low-density a-InGaZnO4 (ρ = 4.75 g/cm³), O atom (bonded to 1 Ga and 2 Zn; 3.64 Å from the defect) at interstitial H (charge +1; as a hydroxyl; nearest metals Ga at 2.4 Å, In at 2.7 Å, Ga at 3.3 Å, Zn at 3.5 Å and Ga at 3.7 Å) by r²SCAN (remark: not checked against measurements; a learned potential made the glass; without the cell's charged background, about 0.2 eV higher per unit of positive charge; with the core hole its sign may differ) → initial-state chemical shift of the O 1s binding energy from its mean in the defect-free film -0.04 eV, ΔEB(O 1s, initial state) with respect to the same site in the defect-free cell 0.02 eV